DFT results

Cu2Sb-type MnAlGe in P4/nmm, no. 129 was studied in r2SCAN+DMFT at 600 K with a fixed double counting, paramagnetic, from the conductivity under 0.5 eV, where its plasma energy of the conductivity under 0.5 eV by DMFT equals 2.74 eV.
Mn2FeB2 in P4/mbm, no. 127 was studied in r2SCAN+DMFT at 600 K with a fixed double counting, paramagnetic, from the conductivity under 0.5 eV, where its plasma energy of the conductivity under 0.5 eV by DMFT equals 4.61 eV.